crystal  symmetry  case  theory  remark  result
orthorhombic ordered Cd0.6Hg0.4Se0.2Te0.8  #44  -  r2SCAN+D3(BJ)  -  formation energy -0.40 eV per atom
monoclinic La2CoAg(110)  #11  10.3-Å-thick slab  mBEEF  -  work function φ 2.86 eV
trigonal In3PSb2  #164  Si substitutional on P (SiP), substituted fraction x = 1/4  r2SCAN meta-GGA  -  a 4.092 Å; lattice parameter c 10.66 Å; mean distance between the dopant and its 6 nearest neighbours 2.794 Å; volume change per atom 0.457 %
monoclinic Mg5VO6(010)  #12  4.5-Å-thick slab  MACE-MPA-0 (machine-learned potential)  -  E_surf 1.56 J m⁻²
orthorhombic ScZrCu10  #47  neutral B interstitial (B_i), 24-atom supercell, elemental reference states  PET-OMAD-S (machine-learned potential)  -  formation enthalpy 0.19 eV
trigonal La2LuScO6(11-20)  #156  7.4-Å-thick slab  r2SCAN+rVV10  -  E_surf 1.15 J m⁻²
rhombohedral Rh3In4(0001)  #166  21.7-Å-thick slab  r2SCAN+SOC  -  E_surf 1.08 J m⁻²
trigonal MgLaNi2P2  #164  -  DFT (PBEsol)  -  bulk modulus K 124 GPa
D022 niobium trialuminide(100)  -  9.6-Å-thick slab  DFT (PBEsol)  -  near-Fermi-level density of states (DOS, window half-width ≈ 0.2 eV) 0.466 states/eV per atom
monoclinic Zr3GeSi  #12  -  HSE06 hybrid DFT  -  near-Fermi-level density of states (DOS, window half-width ≈ 0.4 eV) 0.588 states/eV per atom
C15 TiCr2  -  Ga substitutional on Ti (GaTi), substituted fraction x = 1/8  r2SCAN-L  doubtful: it includes the strain energy of another functional's geometry  substitution energy E_sub 0.62 eV
tetragonal uranium nitride chloride (UNCl)  #129  (100) slab, 3.8-Å-thick slab  HISS  -  ionization energy 6.23 eV